formula	case	method	remark	result
low-density a-InGaZnO4 (ρ = 5.53 g/cm³)	O atom (bonded to 1 In, 1 Ga and 1 Zn; 3.25 Å from the defect) at an O vacancy (charge +2; the missing O was bonded to 1 Ga and 3 Zn; nearest metals Ga at 2.3 Å, Zn at 2.6 Å, Zn at 3.1 Å, Zn at 3.5 Å and Ga at 3.6 Å)	LAK on r2SCAN geometries	such values missed their lab check; a learned potential made the glass	nuclear quadrupole coupling constant C_Q of ¹⁷O 4.64 MHz
amorphous In-Ga-Zn-O (In:Ga:Zn = 2:1:1)	O atom (bonded to 1 In, 1 Ga and 1 Zn; 2.88 Å from the defect) at an O vacancy (charge 0; the missing O was bonded to 2 In and 1 Ga; nearest metals Ga at 1.6 Å, In at 1.7 Å, In at 2.2 Å, Zn at 3.8 Å and In at 3.9 Å)	HSE06 on r2SCAN geometries	such values missed their lab check; a learned potential made the glass	nuclear quadrupole coupling constant C_Q of ¹⁷O 4.71 MHz
amorphous In-Ga-Zn oxide (In:Ga:Zn = 1:1:2)	O atom (bonded to 2 Ga and 1 Zn; to 1 In and 2 Ga without the defect; 2.55 Å from the defect) at interstitial H (charge +1; as a hydroxyl; nearest metals In at 2.5 Å, In at 2.6 Å, Zn at 2.7 Å, In at 2.8 Å and Zn at 2.8 Å)	LAK on r2SCAN geometries	such values missed their lab check; a learned potential made the glass	nuclear quadrupole coupling constant C_Q of ¹⁷O -3.91 MHz
amorphous oxide of In and Zn in the atomic ratio 5:1	O atom (bonded to 3 In and 1 Zn; 2.93 Å from the defect) at an O vacancy (charge 0; the missing O was bonded to 4 In; nearest metals In at 2.1 Å, In at 2.2 Å, In at 2.6 Å, In at 2.7 Å and Zn at 3.3 Å)	r²SCAN	such values missed their lab check; a learned potential made the glass; the structure isn't a minimum in HSE06	nuclear quadrupole coupling constant C_Q of ¹⁷O 2.89 MHz; quadrupolar asymmetry 0.60
amorphous In-Ga-Zn-O (In:Ga:Zn = 1:4:1)	O atom (neighbours Ga at 1.79 Å (which has 4 O), Zn at 2.02 Å (4 O), In at 2.14 Å (5 O); H at 2.22 Å; 2.22 Å from the defect) at interstitial H (charge -1; as H on metal; nearest metals Ga at 1.5 Å, Zn at 1.7 Å, Ga at 2.9 Å, Ga at 3.3 Å and Ga at 3.4 Å)	r²SCAN	such values missed their lab check; a learned potential made the glass; usually not the lowest form at this charge	nuclear quadrupole coupling constant C_Q of ¹⁷O 5.54 MHz; quadrupolar asymmetry 0.36
amorphous-phase In2O3	O atom (bonded to 4 In; 3.45 Å from the defect) at an O vacancy holding one H (charge -1; as H on metal; the missing O was bonded to 3 In; nearest metals In at 1.4 Å, In at 1.9 Å, In at 2.3 Å, In at 3.1 Å and In at 3.8 Å)	LAK on r2SCAN geometries	such values missed their lab check; a learned potential made the glass; metals trap two of the electrons, and in HSE06 such forms are almost never as stable as charge +1	nuclear quadrupole coupling constant C_Q of ¹⁷O 3.41 MHz
amorphous In-Ga-Zn oxide (In:Ga:Zn = 1:1:4)	O atom (bonded to 1 Ga and 3 Zn; 3.96 Å from the defect) at an O vacancy holding one H (charge -1; as H on metal; the missing O was bonded to 1 In, 1 Ga and 2 Zn; nearest metals Zn at 1.6 Å, In at 1.6 Å, Zn at 2.1 Å, Zn at 2.4 Å and Ga at 2.9 Å)	LAK on r2SCAN geometries	such values missed their lab check; a learned potential made the glass; it may ionize in a larger cell; metals trap two of the electrons, and in HSE06 such forms are almost never as stable as charge +1	nuclear quadrupole coupling constant C_Q of ¹⁷O -2.94 MHz
amorphous In-Ga-Zn-O (In:Ga:Zn = 4:2:3)	O atom (bonded to 3 In and 1 Zn; 3.16 Å from the defect) at an O vacancy holding one H (charge +1; as H on metal; the missing O was bonded to 3 In; nearest metals In at 2.0 Å, In at 2.2 Å, In at 2.2 Å, Ga at 3.0 Å and Zn at 3.1 Å)	r²SCAN	such values missed their lab check; a learned potential made the glass	nuclear quadrupole coupling constant C_Q of ¹⁷O -3.87 MHz; quadrupolar asymmetry 0.46